DFT results

DFT (PBEsol) gives Zn_W at the 1/2⟨111⟩ screw dislocation in W [Im-3m] (1/2⟨111⟩ dislocation, line along ⟨111⟩, one defect every 8.2 Å along the dislocation) a distance between Zn and its closest neighboring atom in the bulk of 2.75 Å and a Löwdin atomic charge on Zn (bulk) of 1.11 e.
r²SCAN + harmonic transition-state theory predicts that an O vacancy near the interface of amorphous SiO2 on β-Ga2O3(010) (0.8 Å into the β-Ga2O3 from interface 1, total charge +1, reaction: H in the O vacancy → the vacancy + H on a nearby anion) (remark: one path at one site in one model; an end point may not be fully relaxed; the products have a lower arrangement; only H's modes are counted; no tunnelling; not checked against measurements) has a reverse H/D kinetic isotope effect at 125 °C of 4.3 and a reverse H/D kinetic isotope effect at 400 °C of 2.5.
LAK ΔSCF on r²SCAN geometries gives an O atom (neighbours Ga at 1.84 Å (which has 4 O), In at 2.10 Å (5 O), In at 2.13 Å (6 O)) in amorphous InGaZnO4 (cooled at 270 K/ps) (defect-free, quenched sample 8) (remark: not checked against measurements; a learned potential made the glass) a ΔEB(O 1s) with respect to the pristine-film O average of 0.28 eV.
ωB97M-V/C-PCM//B3LYP-D4 gives Si-O scission by HOAc (aqueous, SiO2 modeled as the cluster Si(OH)F2-OSiH3) (microsolvated by 3 extra waters, 1 mol/L etchant, associative route) (remark: this method missed its lab check) a free energy of activation ΔG_act (25 °C, max. rise from reactants or any prior minimum) of 75.9 kJ mol⁻¹ and a common logarithm of the transition-state theory (TST) rate per bond per second in 1 molar etchant at 25 °C of -0.5.
hybrid DFT (HSE06) gives the Ga-C pair (Ga_{Si}–C_{i}) in diamond cubic Si [Fd-3m] (most stable geometry for each charge state) a lowest principal value of the defect elastic dipole, q = -1, Fermi energy at the valence-band maximum (expansion positive) of -5.7 eV, a P2 (principal elastic dipole components ordered P1 ≤ P2 ≤ P3, positive = expansive), q = -1, EF = E_VBM of 6.6 eV and a maximum eigenvalue of the elastic dipole tensor Pij for q = -1 and EF = E_VBM (positive = expansive) of 17.8 eV.
optB88-vdW//rev-vdW-DF2 gives HCN adsorbed on Si-terminated HfSi(210) (axes b < c < a) (remark: the same calculation in rev-vdW-DF2 missed its lab check) an adsorption energy E_ads (negative = bound) of -1.68 eV and a formation energy relative to CH4(g), NH3(g) and H2(g) of 1.41 eV.
one-shot HSE06 on r²SCAN+rVV10 orbitals and geometries predicts that an isolated slab with 5 metal-atom layers built from bulk P42/nmc HfO2 in the (101) orientation (surface cell repeated 1 by 2, nothing adsorbed, indexed using cell edges of 3.6, 3.6 and 5.2 Å) (remark: not checked against measurements; it may have no barrier to the lower form; only metastable) has a surface energy per unit area (mean of both faces) of 1.17 J m⁻² and a ΔE_tot w.r.t. the bulk P21/c phase of 482.3 meV per cation.
optB88-vdW//rev-vdW-DF2 predicts that the reaction Mo(C6H6)2(g) + 2 SiH3CH3(g) → MoSi2(s) + 2 C6H6(g) + C2H2(g) + 5 H2(g) (remark: this method missed its lab check, putting depositions too far uphill) has a ZPE-uncorrected reaction energy (electronic energies only) of 0.97 eV, a Gibbs reaction energy at 200 °C, all gases at 1 bar each of -2.39 eV, a Gibbs reaction energy at 300 °C, all gases at 1 bar each of -2.98 eV and a Gibbs reaction energy at 400 °C, all gases at 1 bar each of -3.58 eV.
optB88-vdW//r²SCAN+rVV10 gives MoCl5 adsorbed on a full inhibitor layer of trimethoxy(propyl)silane (bound by Si(nPr)(OMe)3 → SiC6H15O3* + ½ H2; 1.9 per nm²), less one molecule per cell, on bare Ru(0001) (1.57 nm² cell) (remark: not checked against measurements) a non-dissociative adsorption energy (negative if bound) of -5.41 eV.
DFT (PBEsol) predicts that the band of the umbrella of CH3 bonded to N (mixed with the antisymmetric deformation of CH3 bonded to N; 4 modes per cell) at the reacting site after the step N-H* + SiMe2(NMe2)2 → N-SiMe(NMe2)2* + CH4 on (0001) surface of β-Si3N4 bearing 6.0 NH2 and 6.0 NH per square nanometer (cell area 1.5 nm²) (remark: not checked against measurements; the product may have lower forms) has an out-of-plane IR intensity per cell of 4.6 km/mol.
DFT (PBEsol) gives a (001)-oriented TiO2/GeO2 superlattice in the rutile structure (1 and 1 cation planes in turn, stress-free, space group Cmmm, the ideal rutile cell's axes a ≤ b) (remark: the same calculation in PBEsol on the r2SCAN+rVV10 structure missed its lab check) an ion-clamped dielectric constant in the a direction of 5.53, an ε∞ along b of 5.53 and an optical permittivity ε∞ along c of 6.78.
r²SCAN+rVV10 predicts that ZnO (wurtzite), Be content 50% of cation sites (σ = 0, Zn24Be24O48 SQS (one configuration), homogeneous P reversal, wurtzite → h-BN-like → inverted wurtzite) has a volume per cation site at the transition state of 18.92 Å3, a c/a ratio at the saddle point of 1.582 and a computed electronic band gap (at the transition state) of 2.94 eV.
harmonic transition-state theory on optB88-vdW//rev-vdW-DF2 gives the decomposition of adsorbed SiHN(C(CH3)(NCH3))(CH3) to adsorbed N,N'-dimethylacetamidinate and adsorbed SiH over Cu(111) (Me-amd: N,N'-dimethylacetamidinate) (remark: the same calculation in rev-vdW-DF2 missed its lab check on barriers) a log10(kf/s⁻¹) at 200 °C of 7.8, a log10(kf/s⁻¹) at 300 °C of 8.7, a log10(kf/s⁻¹) at 400 °C of 9.3 and a base-10 logarithm of the per-site reverse rate constant in s⁻¹ at 300 °C and unit coverages of 10.9.
ωB97X-D3(BJ) gives the transition state of the gas-phase ligand exchange Ti(N(CH3)2)4 + BH3 → TiH(N(CH3)2)3 + BH2N(CH3)2 (reaction step 2 of 2 on the singlet potential energy surface) a length of the Ti–N bond that is cleaved in the reaction of 3.67 Å, a Ti-N Mayer bond order (bond broken by the reaction) of 0.02, a length of the B–H bond that is cleaved in the reaction of 1.76 Å, a B-H Mayer bond order (bond broken by the reaction) of 0.27, a r(Ti–H) for the bond made in the reaction of 1.74 Å and a Mayer bond order (MBO) of the Ti–H bond created during the reaction of 0.72.
r²SCAN+rVV10 gives a ferroelectric Pca2_1 HfO2(001) film sandwiched between Mo-terminated MoN(0001) electrodes under short-circuit conditions (8 cation layers thick, NiAs-type MoN strained to match the film, abrupt interfaces, single domain, polarization referenced to cubic fluorite) (remark: the same calculation in HSE06 missed its lab check; the electrode is strained by up to 5.7%) an electron Schottky barrier height with polarization pointing away from the interface of 1.73 eV, an electron barrier height for polarization directed toward the interface of 2.16 eV, a p-type Schottky barrier with polarisation pointing away from the interface of 3.26 eV and a hole barrier Φh at the interface with positive bound polarization charge of 2.83 eV.
ωB97M-V/SMD//B3LYP-D4 gives the aqueous Mo–O cleavage intermediate of MoO2(OH)-OMoO2OH (cluster model for MoO3) with Cl⁻ as the attacking species (3 further explicit waters, etchant at 1 mol/L, a path on which the metal first binds the new group; at this point: with the bond whole and a new group other than water on the metal) a Mo-O Wiberg bond order (bond to the leaving group) of 0.75, an IAO charge on the central Mo atom of 1.84 e, an IAO charge on the leaving O of -0.81 e and a bond order (Wiberg) of the new Mo–Cl linkage of 0.49.